crystal; symmetry; system; method; remark; work function [eV]
cubic RuPu; Pm-3m; (110)-oriented surface, slab thickness = 7.0 Å; r2SCAN; doubtful; 3.18